DFT results

Within r2SCAN on r2SCAN+rVV10 geometries, an unsupported (100) thin film of I41/amd anatase TiO2 with a thickness of 8 metal-atom layers (2×1 slab model with a 72 Å² cross section, 4 H2O added to each of its two faces) (remark: not checked against measurements; these methods wrongly put other TiO2 phases below rutile) is found to have an excess energy over bulk rutile (space group P42/mnm) and isolated H2O at 0 K of -67.0 meV per cation and an E_bulk(parent crystal) − E_bulk(rutile, P42/mnm) of -42.5 meV per cation.